First-principles data

Task: estimate the DFT-PBEsol result for rocksalt-structured MgO ((001) film clamped to the lattice of VN, space group I4/mmm, pseudocubic axes a ≤ b, single domain at 0 K and fixed strain) (remark: not checked against measurements; r2SCAN+rVV10 misses the rise in permittivity seen in real (Be,Mg)O films).
Answer: average total (electronic + ionic) dielectric constant 10.1, static relative permittivity along the film normal 15.5, static k-value in the a direction 7.40, ε_b(0) 7.40 and static permittivity parallel to the c axis 15.5